Simulation summary

GeSb$_2$Te$_4$ (0001) deposited on HgI$_2$ (001)
functional: r2SCAN+rVV10 with HSE06 band edges
remark: this method missed its lab check
conduction band offset (GeSb$_2$Te$_4$ relative to HgI$_2$): -0.09 eV

Fd-3m Bi2Sn2O7(110) on C2/m SrBi2O4(100)
functional: r2SCAN+rVV10 with HSE06 band edges
remark: this method missed its lab check
conduction band offset (Bi$_2$Sn$_2$O$_7$ relative to SrBi$_2$O$_4$): -0.75 eV